DFT results

Crystal & Symmetry & System & Theory & Remark & Mean electron mass [m_e] \\
\hline
monoclinic CuSe$_2$Cl & P2$_1$/c & atomically thin sheet, 3 monolayers & HSE06+D3(BJ) & - & 1.12 \\
cubic barium radium fluoride (BaRa$_3$F$_8$) & Pm$\bar{3}$m & - & DFT-r2SCAN & - & 0.46 \\
orthorhombic MgHg$_2$SSe$_2$ & Cmc2$_1$ & - & DFT (LDA) & doubtful: the gap is so narrow that the bands may be inverted & 0.04 \\
triclinic InSb$_3$S$_2$Te$_4$ & P1 & - & rVV10 & doubtful: the gap is so narrow that the bands may be inverted & 0.27 \\